Compound; Symmetry; Functional; Calculated density [g/cm³]; Energy above the convex hull of competing phases [meV per atom]
Mg6ZnMnO8; P4/mmm; r2SCAN+U; 4.25; 26